First-principles data

compound & space group & case & functional & remark & E_surf [J/m2] \\
\hline
high-pressure clinoenstatite (MgSiO3) & C2/c, monoclinic & (130)-oriented surface & r2SCAN meta-GGA & - & 1.2 \\
Zr2PO2 & P-3m1 & (01-11) surface & r2SCAN meta-GGA & - & 0.7 \\
NiCuGa3 (01-12) surface & P3m1, trigonal & no spin & r2SCAN meta-GGA & - & 1.2 \\
Ca2Mg4P3Cl3 & P-3 & (0001) surface & r2SCAN meta-GGA & - & 0.0 \\
LuPd7 & Fm-3m & (110) surface & r2SCAN meta-GGA & - & 1.7 \\
La15CuO24 (101) surface & I4/m, tetragonal & - & r2SCAN meta-GGA & may be polar & 1.0 \\
MgAl2GeAs4 (102) surface & I-42m, tetragonal & - & r2SCAN meta-GGA & - & 0.8 \\
Zn3As2S2 & I41/amd & (100) surface & r2SCAN+rVV10 & - & 0.6 \\
RbAc5P4Te2 (0001) surface & P-3m1, trigonal & - & r2SCAN meta-GGA & - & 0.4 \\
B2 DyMg (110) surface & - & - & r2SCAN meta-GGA & - & 1.1 \\
KNa7(C2O4)4 (100) surface & P1, triclinic & - & r2SCAN+rVV10 & - & 0.4 \\
KLaIn2Pb2 & I4/mmm & (001) surface & r2SCAN+rVV10 & - & 0.3 \\